hexagonal Nb3CN2 (space group P-6m2), Hf-on-Nb substitution (next to 3 C and 3 N), 1 in every 12 substituted / DFT (PBE) / N(E) within ~0.4 eV of EF 0.429 states/eV per atom
Nb2CN (space group Pmm2) / DFT (r2SCAN) / N(E) within ~0.4 eV of EF 0.503 states/eV per atom
RuAl (space group P4/mmm), under -2.4% of biaxial strain in the (001) plane / DFT (PBEsol) / N(E) within ~0.4 eV of EF 0.704 states/eV per atom
TaNb3N4 (space group Cm), neutral Nb vacancy (site 2 of 3), 24-atom cell / DFT (LDA) / N(E) within ~0.4 eV of EF 0.237 states/eV per atom
orthorhombic TiIrO4 (space group Cmmm) / DFT (PBEsol) / N(E) within ~0.4 eV of EF 0.381 states/eV per atom
9R Li (space group R-3m), Sc substituting for Li (site 2 of 2), 1 in 48 / vdW-DF-cx / N(E) within ~0.4 eV of EF 0.520 states/eV per atom
ZrTiN2 (space group R-3m) / DFT (LDA) / N(E) within ~0.4 eV of EF 0.405 states/eV per atom
Janus PtSSe / DFT (PBE) (remark: doubtful) / N(E) within ~0.4 eV of EF 0.193 states/eV per atom
triclinic Ti6CN5 (space group P-1), neutral vacancy on the Ti sublattice (next to 2 C and 4 N), cell size N_atoms = 24 / DFT (PBEsol) / N(E) within ~0.4 eV of EF 0.317 states/eV per atom
Sn4S3Se2Te3 (space group Pm) / rVV10 / N(E) within ~0.4 eV of EF 0.298 states/eV per atom
trigonal TiPtS4 (space group P-3m1) / DFT (LDA) / N(E) within ~0.4 eV of EF 0.232 states/eV per atom
orthorhombic TaNbN2 (space group Pmma), neutral vacancy on the N sublattice (next to 4 Nb and 2 Ta), cell size N_atoms = 32 / DFT (LDA) / N(E) within ~0.4 eV of EF 0.282 states/eV per atom
monoclinic IrNi3GeSi3 (space group Pm) / DFT (PBEsol) / N(E) within ~0.4 eV of EF 0.289 states/eV per atom / GH 87.57 GPa / VRH-averaged elastic modulus E 227.3 GPa / νH 0.298
trigonal InAl2N2P (space group P3m1), Ge-on-N substitution (next to 1 Al), 1 in every 8 substituted / DFT (LDA) / N(E) within ~0.4 eV of EF 0.162 states/eV per atom
orthorhombic TaIrSi (space group Pnma), Pd-on-Ir substitution, 1 in every 8 substituted / optB88-vdW / N(E) within ~0.4 eV of EF 0.330 states/eV per atom
cubic Ni3RuAl4 (space group Im-3m) / DFT (PBEsol) / N(E) within ~0.4 eV of EF 0.451 states/eV per atom / GH 79.07 GPa / VRH-averaged elastic modulus E 207.7 GPa / highest zone-center phonon frequency of the computed cell 400.4 cm⁻¹ / formation energy referenced to the Pm-3m phases of RuAl and NiAl -18.46 meV atom⁻¹ / νH 0.313
WGeSi (space group I4mm) / rev-vdW-DF2 / N(E) within ~0.4 eV of EF 0.193 states/eV per atom
Hf2CN (space group P-1), Ta substituting for Hf (next to 2 C and 4 N), 1 in 16 / DFT (LDA) / N(E) within ~0.4 eV of EF 0.240 states/eV per atom
trigonal TaSn2S5Se (space group P3m1), I-on-S substitution (site 4 of 5), 1 in every 20 substituted / r²SCAN+D3(BJ) / N(E) within ~0.4 eV of EF 0.189 states/eV per atom
hexagonal HfN (space group P63/mmc), neutral vacancy on the Hf sublattice, cell size N_atoms = 36 / DFT (PBEsol) (remark: doubtful: the average over energy may be far from the value at the Fermi level itself, and can even change the other way) / N(E) within ~0.4 eV of EF 0.243 states/eV per atom
orthorhombic TiW7 (space group Cmmm) / r²SCAN+D3(BJ)-ATM / N(E) within ~0.4 eV of EF 0.543 states/eV per atom
tetragonal TiNbN2 (space group P4/mmm) / revPBE / N(E) within ~0.4 eV of EF 0.462 states/eV per atom
NbMoSi3C5 (space group Cm) / DFT (r2SCAN) / N(E) within ~0.4 eV of EF 0.463 states/eV per atom / formation energy referenced to the Imm2 phases of Nb2Si3C5 and Mo2Si3C5 4.235 meV atom⁻¹
Au3Ag5 (space group P-6m2), neutral Ag vacancy (site 2 of 3), 24-atom cell / DFT (r2SCAN) / N(E) within ~0.4 eV of EF 0.276 states/eV per atom
monoclinic Ru3Pt5 (space group C2/m) / DFT (PBEsol) / N(E) within ~0.4 eV of EF 1.094 states/eV per atom
hexagonal TiReSi (space group P-62m) / DFT (PBE) / N(E) within ~0.4 eV of EF 0.283 states/eV per atom
trigonal TaNbN (space group P3m1), neutral H interstitial defect, cell size N_atoms = 27 / DFT (PBEsol) / N(E) within ~0.4 eV of EF 0.419 states/eV per atom
FeSe, As-on-Se substitution in a sheet, 12.5% As doping / DFT (r2SCAN) (remark: doubtful) / N(E) within ~0.4 eV of EF 0.790 states/eV per atom
orthorhombic ZrMoS4 (space group Pmmn) / DFT (LDA) / N(E) within ~0.4 eV of EF 0.580 states/eV per atom
L11 NiCu, neutral vacancy on the Ni sublattice, cell size N_atoms = 32 / DFT (LDA) (remark: doubtful) / N(E) within ~0.4 eV of EF 0.929 states/eV per atom / electron spin polarization in an energy window around EF -9.68 %
orthorhombic Mo2C / DFT (LDA) / N(E) within ~0.4 eV of EF 0.552 states/eV per atom
tetragonal ThCoSi3 (space group I4mm), Ga-on-Si substitution (5-fold site), 1 in every 15 substituted / vdW-DF-cx / N(E) within ~0.4 eV of EF 0.396 states/eV per atom